Simulation summary

TiKPCl [R3m] by DFT (PBE) => mean Fermi velocity 0.978 10⁵ m/s, largest spin moment on one atom 0.745 μB
FeCoMnNi [Pmmm], on the lattice of FeCoPtNi by DFT (PBEsol) (remark: doubtful) => mean Fermi velocity 2.313 10⁵ m/s